| Compound | System | Method | Remark | ⁷¹Ga quadrupole coupling constant (C_Q) [MHz] |
|---|---|---|---|---|
| amorphous In-Ga oxide (In:Ga = 1:5) | Ga atom (bonded to 5 O; 3.37 Å from the defect) at an O vacancy holding one H (charge -1; as H on metal; the missing O was bonded to 1 In and 2 Ga; nearest metals Ga at 1.7 Å, In at 1.9 Å, Ga at 2.1 Å, Ga at 3.1 Å and Ga at 3.6 Å) | LAK on r²SCAN geometries | such values missed their lab check; a learned potential made the glass; metals trap two of the electrons, and in HSE06 such forms are almost never as stable as charge +1 | -11.7 |